Computed values

Compound; Space group; Method; Mean atomic volume [Å^3/atom]
Al2CuMn3Ge2; P-4m2; DFT-r2SCAN; 13.7
Y2Ba2S5; Cmcm; DFT-r2SCAN; 27.8